Calculated properties

At the r²SCAN+rVV10 level, the band of the Si-O stretch of OH bonded to Si (mixed with the bend of OH bonded to Si; motion of the slab's own bonds; 4 modes per cell) at the reacting site before the step O-H* + InMe3 → O-InMe2* + CH4 on (101) surface of α-cristobalite SiO2 with 4.9 Q³ silanols/nm² (1.6 nm² per periodic cell) (remark: not checked against measurements) shows an IR intensity per cell from the dynamic dipole normal to the surface of 370 km/mol.
According to r²SCAN+rVV10 + harmonic transition-state theory on rescaled rev-vdW-DF2 geometries and vibrations, oxygen ingress at the Al/Sc-terminated (111) face of Al3Sc (1.1 × 10¹⁴ O atoms/cm², from the preferred adsorption site to the preferred site up to 2.15 Å below the surface) (remark: not checked against measurements) has a common logarithm of the first-order rate constant (s⁻¹) at 200 °C of -4.7, a common logarithm of the first-order rate constant (s⁻¹) at 300 °C of -1.6 and a common logarithm of the first-order rate constant (s⁻¹) at 400 °C of 0.6.
According to r²SCAN, a Zn atom (bonded to 5 O; 3.78 Å from the defect) at an O vacancy (charge +2; the missing O was bonded to 3 In and 1 Ga; nearest metals Ga at 2.2 Å, In at 2.2 Å, In at 2.3 Å, In at 2.6 Å and Ga at 3.4 Å) in am-InGaZnO4 (remark: such values missed their lab check; a learned potential made the glass) has a ⁶⁷Zn quadrupole coupling constant (C_Q) of -11.9 MHz and a quadrupole asymmetry parameter η of 0.73.
At the r²SCAN level, an O atom (bonded to 1 Ga and 2 Zn; 3.04 Å from the defect) at an O vacancy holding one H (charge -1; as H on metal; the missing O was bonded to 3 Ga; nearest metals Ga at 1.4 Å, In at 2.1 Å, Zn at 2.4 Å, Ga at 3.3 Å and Ga at 3.4 Å) in amorphous In-Ga-Zn-O (In:Ga:Zn = 1:3:2) (remark: such values missed their lab check; a learned potential made the glass; metals trap two of the electrons, and in HSE06 such forms are almost never as stable as charge +1) shows a nuclear quadrupole coupling constant C_Q of ¹⁷O of 5.26 MHz and a quadrupole asymmetry parameter η of 0.77.
At the ωB97M-V without VV10//ωB97X-D3(BJ) level, gaseous TaF5(C2H4) (name: (ethylene)pentafluorotantalum) shows a dipole moment of 2.86 D.
At the r²SCAN level, interstitial Cr in rhombohedral BaTiO3 in R3m shows a net atomic charge of Cr from Bader analysis, defect charge state +6 of 2.09 e, a net atomic charge of Cr from Bader analysis, defect charge state +5 of 1.98 e, a net atomic charge of Cr from Bader analysis, defect charge state +4 of 1.85 e, a net atomic charge of Cr from Bader analysis, defect charge state +3 of 1.66 e and a net atomic charge of Cr from Bader analysis, defect charge state +2 of 1.38 e.
At the PBE0-D3(BJ)/SMD//B3LYP-D4 with 12 explicit outer waters level, the aqueous equilibrium [Al(H2O)6]³⁺ + C3H2O4²⁻ ⇌ [Al(C3H2O4)(H2O)4]⁺ + 2 H2O (ligand, in any protonation state: malonate) (remark: the same calculation in ωB97M-V/SMD missed its lab check; the method's mean absolute error on like measurements is 2.2 log units) shows a log K for binding at 25 °C of 12.9.
According to r²SCAN, Ru migration by the vacancy mechanism in Au in Fm-3m (path: the lowest for long-range travel, on Au's site, paired with a vacancy of Au) (remark: a rival form or path lies close; the same calculation in PBEsol missed its lab check) has a lowest principal value of the migration dipole tensor, P_saddle − ⟨P_ground⟩ with the ground state averaged over its orientations (positive when it dilates the lattice) of 1.9 eV, a ΔP_2 (ΔP_1 ≤ ΔP_2 ≤ ΔP_3), principal values of the saddle-point elastic dipole minus the orientation-averaged ground-state dipole, positive = expansive of 2.1 eV and a maximum eigenvalue of the elastic dipole difference P_saddle − ⟨P_gs⟩, with ⟨ ⟩ the average over orientations (positive = expansive) of 8.0 eV.
According to RPBE//r²SCAN+rVV10, the reaction B2H6(g) → BH3* + BH3(g) (dissociative adsorption; one BH3 stays on the Si atom) at the two atoms of one dimer (bare Si and bare P) on Si(001)-(2×1):H surface, apart from the reacting sites (in-plane supercell area 2.36 nm²) (remark: not checked against measurements) has an adsorption energy prior to reaction, negative for binding of 0.17 eV, a ΔE_rxn from the separated reactants to the separated products of 1.25 eV and an energy of the separated products relative to the separated reactants, at the best site found of 0.98 eV.
According to r²SCAN with semicore states, an O atom (bonded to 2 In and 2 Zn at 2.08 to 2.12 Å) in amorphous In-Zn oxide (In:Zn = 1:3) (defect-free, quenched sample 2) (remark: such values missed their lab check; a learned potential made the glass) has a nuclear quadrupole coupling constant C_Q of ¹⁷O of 3.42 MHz.
At the scalar-relativistic Hartree-Fock level, a pair of neutral N and Zn atoms in vacuum (lowest-lying state found, central collision (b = 0), energy in the centre-of-mass frame) (remark: not checked against measurements) shows an internuclear separation at closest approach for E = 1000 eV of 0.3759 Å and an internuclear separation at closest approach for E = 3000 eV of 0.232 Å.
At the r²SCAN+rVV10//rev-vdW-DF2 level, CCCC_ads → CCC_ads + C_ads on Ni2Si(100) (δ phase, Ni surface termination, Miller indices for b < a < c) (remark: not checked against measurements) shows a reaction energy with each species adsorbed separately of 0.80 eV.
According to ωB97X-D3(BJ), gaseous NF3 (name: nitrogen trifluoride) has a harmonic frequency ω_1 (of 6 modes, lowest first) of 513 cm⁻¹, a harmonic frequency ω_2 (of 6 modes, lowest first) of 515 cm⁻¹, a harmonic frequency ω_3 (of 6 modes, lowest first) of 681 cm⁻¹, a harmonic frequency ω_4 (of 6 modes, lowest first) of 968 cm⁻¹, a harmonic frequency ω_5 (of 6 modes, lowest first) of 968 cm⁻¹ and a harmonic frequency ω_6 (of 6 modes, lowest first) of 1097 cm⁻¹.
According to RPBE, an ordered alloy with Sb on 1 of 8 As sites in GaAs in F-43m (neutral Ga8As7Sb cell of symmetry F-43m, in shear on (111) along [11-2], other stresses relaxed) has a true shear stress τ at γ = 21% of 4.32 GPa, a true shear stress τ at γ = 24.5% of 4.61 GPa, a true shear stress τ at γ = 28% of 4.79 GPa, a true shear stress τ at γ = 29.8% of 4.80 GPa, a true shear stress τ at γ = 31.5% of 4.79 GPa and a true shear stress τ at γ = 35% of 4.64 GPa.
According to CCSD(T)//ωB97X-D3(BJ), the gas-phase DEA process e⁻ + Ga(OAc) → Ga + OAc⁻ (remark: not checked against measurements) has a thermodynamic energy threshold E_thr at 0 K of 1.52 eV.
According to r²SCAN+rVV10, the reaction [C6H6N]* + Mo(NtBu)2(NMe2)2 → NMe2* + [C6H6N]Mo(NtBu)2(NMe2) (Mo(NtBu)2(NMe2)2 = bis(tert-butylimido)bis(dimethylamido)molybdenum) at a full inhibitor layer of aniline (bound by aniline + OH* → C6H6N* + H2O; 4.5 per nm²) on OH-terminated amorphous Al2O3 (7.2 OH nm⁻²) (in-plane cell area 1.11 nm²) (remark: not checked against measurements; a surface atom is drawn up, over an unknown barrier; one patch of a glass that a learned potential made; the slab has a lower form) has a ΔE_rxn (separated reactants → separated products) of 3.65 eV.
According to r²SCAN+rVV10, one Mo atom on free-standing monolayer 1H-MoTe2 with two Te vacancies, one in each face and as close as they can be (remark: not checked against measurements; the top is a crossing of two electronic states; leaving the opening costs more) has an out-of-plane migration barrier through the layer from the landing site of 0.83 eV.
At the scalar-relativistic PBE0 level, a pair of neutral Na and P atoms in vacuum (lowest-lying state found, central collision (b = 0), energy in the centre-of-mass frame) (remark: not checked against measurements) shows an internuclear separation at closest approach for E = 1 eV of 1.930 Å, an internuclear separation at closest approach for E = 3 eV of 1.744 Å, an internuclear separation at closest approach for E = 10 eV of 1.407 Å, an internuclear separation at closest approach for E = 30 eV of 1.075 Å, an internuclear separation at closest approach for E = 100 eV of 0.793 Å and an internuclear separation at closest approach for E = 300 eV of 0.586 Å.
According to CCSD(T)//ωB97X-D3(BJ), dissociative ionization of gas-phase SiOI2 by electron impact to give SiI2⁺ + O + 2e⁻ (remark: not checked against measurements) has a thermodynamic energy threshold E_thr at 0 K of 14.18 eV.
At the optB88-vdW//r²SCAN+rVV10 level, bis(cyclopentadienyl)ruthenium adsorbed on a full inhibitor layer of butylphosphonic acid (bound by BuPO3H2 → PC4H10O3* + ½ H2; 5.7 per nm²) on Ru (0001), bare (in-plane cell area 1.57 nm²) (remark: not checked against measurements; the reference layer relaxed to a lower form) shows an adsorption energy for molecular (undissociated) adsorption, negative if favourable of -0.72 eV.
According to HSE, a W interstitial (W_i) in monoclinic HfO2 (charge +3, spin 1/2, about C1 symmetry, nucleus: W with 7 O at 2.03 to 2.28 Å and 1 Hf at 2.52 Å, part of the defect and with the most spin) has a Voronoi spin population of the atom of 0.623 electrons, a N_s↑ − N_s↓ in the atom's PAW sphere of 0.051 electrons, a spin-up minus spin-down p occupation in the atom's PAW sphere of 0.005 electrons and a d-orbital spin population in the atom's PAW sphere of 0.554 electrons.
At the RPBE on rescaled rev-vdW-DF2 geometries level, the I_Si defect in the topmost plane of the Si-terminated (111) surface of CoSi2 (relaxed I position: off-site) (remark: the same calculation in rev-vdW-DF2 missed its lab check on pure metals; the thin clean slab is slightly more stable with its upper planes slid) shows a substitutional formation energy E_f (μ_I from gaseous HI minus 1/2 H2, μ_Si from bulk solid Si) of -0.23 eV and a seg. energy (ref. like site at depth 6.1 Å, negative favors this site) of -4.19 eV.
According to rev-vdW-DF2//r²SCAN+rVV10, the reaction H* + H* → H2(g) (recombinative desorption) at neighbouring atoms of two dimers in one row (Ge-H and Ge-H) on H-covered Ge(001)-2×1, strained by −3.0% in its plane (2.41 nm² cell) (remark: not checked against measurements) has a reaction energy to the separated products of 1.16 eV.
According to r²SCAN+rVV10, the reaction [O]* + Mo(CO)6 → [O]Mo(CO)5* + CO at a full inhibitor layer of CF3COOH (bound by CF3COOH → C2OF3* + O* + ½ H2; 3.4 per nm²), less one molecule per cell, on W (110), bare (in-plane cell area 1.48 nm²) (remark: not checked against measurements) has a ΔE_rxn (separated reactants → separated products) of -0.42 eV.
At the rev-vdW-DF2 on r²SCAN+rVV10 geometries level, one H2 molecule in phosphosilicate glass (PSG) with P:Si = 1:8 (Si32P4O74 model) (single-cell bottleneck in a ring containing 7 silicon, 1 phosphorus and 8 oxygen atoms, center-to-nearest-atom distance 2.16 Å in the pristine glass, closest approach 2.18 Å between H and O) (remark: not checked against measurements; the glass is a bond-switching model) shows an energy barrier for permeation from the gas phase to the highest saddle point on the most favourable path through the glass of 0.40 eV and a percolation barrier for diffusion through the glass, measured from the deepest site of 0.54 eV.
According to LAK on r²SCAN geometries, bulk SnO2 (P42/mnm) in which Ta substitutes for 4.17 mol% of the Sn (dopant density 1.1×10²¹ cm⁻³) (periodic neutral impurities, r2SCAN lattice of the undoped host, spin-orbit coupling neglected) (remark: not checked against measurements) has an energy shift of the top of the valence band on doping, with the cores of the host atoms lined up of -0.042 eV, a spectral weight retained by the valence band edge of 99 %, a Ta character of the VBM of 0.0 %, a CBM shift upon doping, with host-core alignment of 0.070 eV, a Bloch spectral weight of the CB edge of 97 % and a Ta-projected weight of the conduction-band edge of 1.2 %.
At the PBE0-D3(BJ)/SMD//B3LYP-D4 level, acid hydrolysis of the Si–O bond in the SiO2 cluster model Si(OH)3-OSi(OH)3 by aqueous H3O⁺ (1 further explicit water, etchant at 1 mol/L, associative path) (remark: this method missed its lab check; the change with temperature is unreliable; with so few waters the separated reactants lie too high, so the etchant seems too reactive) shows a log10 k (Eyring, per bond, k in s⁻¹, 80 °C, 1 M etchant) of -1.0 and a log10 k (Eyring, per bond, k in s⁻¹, 160 °C, 1 M etchant) of 0.2.
According to HSE, Hf0.5Zr0.5O2:La (Pca2₁, 12.5% cation-site substitution, 3.12% of O sites vacant for charge balance) (zero stress, single Hf14Zr14La4O62 SQS, single domain, axis 1 ∥ long axis, axis 3 ∥ P (fluorite reference)) (remark: not checked against measurements; the polar phase is strongly distorted; functionals disagree widely) has a piezoelectric coefficient e33 of -0.57 C/m².
According to DFT-LDA, Ti-alloyed polar Pca2₁ ZrO2 with Ti on 6.25% of cation sites (epitaxially strained to the (111) plane of the polar phase at 0% biaxial strain, in its own lowest-energy orientation, single Zr30Ti2O64 SQS) (remark: not checked against measurements) has a smallest pseudocubic lattice constant of 4.992 Å, a median of the three pseudocubic lattice parameters of 5.011 Å and a long-axis lattice parameter of the pseudocubic cell of 5.203 Å.
According to transition-state theory on rev-vdW-DF2//r²SCAN+rVV10 (no better than guessing on published processes), the initial uptake of bis(cyclopentadienyl)cobalt with no inhibitor on clean tungsten (110) versus OH-terminated amorphous SiO2 (4.1 OH/nm²) (p_precursor = 10 Pa) (remark: this method missed its lab check on sticking probabilities; first steps on ideal surfaces, not a film's selectivity; one patch of a glass that a learned potential made; the slab has a lower form; this approach missed its lab check on selectivity; uptake on W(110) may be too high) has a log10[uptake rate on W(110) / uptake rate on SiO2] at 150 °C of 11.5, a log10[uptake rate on W(110) / uptake rate on SiO2] at 250 °C of 9.1 and a log10[uptake rate on W(110) / uptake rate on SiO2] at 350 °C of 7.5.
At the r²SCAN level, an In atom (neighbours O at 2.14, 2.17, 2.17, 2.17, 2.23 and 2.27 Å; nearest metal Zn at 3.01 Å; 7.01 Å from the defect) at an O vacancy (charge +1; the missing O was bonded to 1 In, 1 Ga and 1 Zn; nearest metals In at 2.1 Å, Ga at 2.2 Å, Zn at 2.4 Å, Zn at 3.2 Å and Ga at 3.2 Å) in amorphous In-Ga-Zn-O (In:Ga:Zn = 1:3:6) (remark: a learned potential made the glass; it may ionize in a larger cell; this form is never the stable one in HSE06) shows a N_s↑ − N_s↓ in the atom's PAW sphere of 0.002 electrons, an on-site p spin magnetisation within the PAW radius of 0.000 electrons and a d-orbital spin population in the atom's PAW sphere of 0.000 electrons.
According to rev-vdW-DF2, the band of the Ge-H stretch of GeH bonded to three Si (one mode per cell) at the reacting site before the step Cl* + H* → HCl(g) (at two bonded surface atoms (Si-Cl and Ge-H)) on otherwise H-covered Si(110) (1.3 nm² cell) has a wave number (harmonic) of 1983 cm⁻¹.